First-principles data

formula, space group, case, theory, remark, minimum distance between the two phosphorus atoms [Å]
monoclinic La3Co3Ni3As5P, No. 3, large pair separation, DFT (r2SCAN), -, 5.785
Ag4Hg2Ge2PS7, Imm2, close pair, DFT (r2SCAN), -, 3.541
triclinic Sb12P2Se14Te7, No. 1, close dopant pair, r2SCAN+D3(BJ), -, 3.957
triclinic Si27PC4, No. 1, large pair separation, DFT (r2SCAN), "doubtful: the cells may differ in a second way, such as a distortion that only some of them made, so their differences needn't come from the stated change", 4.363
monoclinic Ti12Al4C7P, No. 6, close dopant pair, DFT (r2SCAN), -, 3.109
monoclinic Ga10Al6PSe13S2, No. 6, close dopant pair, r2SCAN+D3(BJ), -, 3.744